DFT results

RbCsSb2S4 [C2, #5] | r2SCAN | electron effective mass m* 0.64 m_e